HSE06 run on Sr3ZnPtO6 [R-3c], Mg substituting for Zn, 1 in 4 finished: ΔE_sub = -2.63 eV
HSE06 run on Ga4NPAs2 [I-42m], Ge substituting for Ga, 1 in 16 (remark: doubtful: it includes the strain energy of another functional's geometry) finished: ΔE_sub = 1.63 eV